Calculated properties

Calculations on the cesium thallium bromide Cs2Tl3Br5 (C2/m) with HSE06 yield an average distance from Br to its 2 nearest neighbors of 3.292 Å.